DFT results

Task: estimate the PBE+U result for Rb₃FeSn₂O₇ (No. 15).
Answer: heat of formation -1.85 eV/atom

Task: estimate the SevenNet-0 (machine-learned potential) result for Sc₂InGaS₆ (No. 146).
Answer: wavenumber of the lowest-lying optical phonon at the Brillouin zone centre (negative if imaginary) 74.15 cm⁻¹

Task: estimate the DFT (LDA) result for Cu (external pressure of 8 GPa).
Answer: average DOS within approximately ±0.2 eV of the Fermi level 0.288 states/eV per atom and mean Fermi speed 11.12 10⁵ m/s

Q: What does DFT (r2SCAN) give for a sheet of CoCl2 (+1% uniaxial strain in its plane, at right angles to a shortest lattice vector)?
A: The electron affinity is 5.42 eV.

Task: estimate the PET-MAD-S 1.6 (machine-learned potential) result for Li3Pb (Fm-3m).
Answer: Voigt–Reuss–Hill shear modulus 16.17 GPa, E_Hill 40.42 GPa, elastic constant C11 33.86 GPa, elastic constant C12 23.39 GPa, elastic constant C44 32.81 GPa and Hill-averaged Poisson ratio 0.249

Task: estimate the SevenNet-0 (machine-learned potential) result for Cs₂TeBrF₆ (No. 225).
Answer: mean atomic volume 25.7 A^3/atom

Q: What does DFT (LDA) give for Bi5Sb3 (R3m) (remark: without LO-TO splitting)?
A: The highest phonon wavenumber at q = 0 (without LO–TO splitting) is 124 cm⁻¹.

Task: estimate the rev-vdW-DF2 result for AlB2N3 (P63/mmc).
Answer: lattice constant a 2.503 Å, length of lattice vector c 25.27 Å, density 2.195 g/cc and ⟨dNN⟩ 1.798 Å

As measured, unstrained PbSe (Fm-3m) has a zone-centre TO phonon of 44 cm⁻¹ (300 K).
Task: estimate the revTPSS result for rock-salt PbSe ((001) biaxial strain, ε∥ = +2%, ε⊥ = 0) (remark: without LO-TO splitting).
Answer: highest phonon wavenumber at q = 0 (without LO–TO splitting) 56 cm⁻¹

Q: What does DFT (PBE) give for ordered ScCl₁.₅Br₁.₅ (No. 6) (remark: doubtful)?
A: The directional harmonic mean hole mass ⟨1/mh*⟩⁻¹ is 0.760 mₑ.

Q: What does DFT (PBEsol) give for Sn₂Ge₃SiN₈ (No. 12) (+1.6% axial strain in the [100] direction)?
A: The mean atomic volume is 10.9 A^3/atom.

Task: estimate the TASK result for ordered Ge₀.₇₅Si₀.₂₅ (No. 156).
Answer: calculated minimum direct band gap 0.863 eV